N12 run on KB6 (space group Pm-3m) finished: bulk modulus B = 129 GPa
DFT (PBEsol) run on Ni3Au (space group P6_3/mmc), with the lattice vectors of Ni3In finished: bulk modulus B = 173 GPa
r2SCAN+rVV10 run on HfO2 (space group P42/nmc) finished: effective mass of electrons = 0.90 m_e
DFT (PBEsol) run on H4MnAs3NS6 (space group R3), +2.25% biaxial strain in the (0001) plane, other dimensions held finished: total magnetic moment per atom = 0.33 Bohr magnetons per atom